At the r2SCAN meta-GGA level, tetragonal U$_2$RuC$_2$ in I4/mmm (anion: C) shows a hydrolysis energy (forming CH$_4$) of -3.28 eV per H₂O.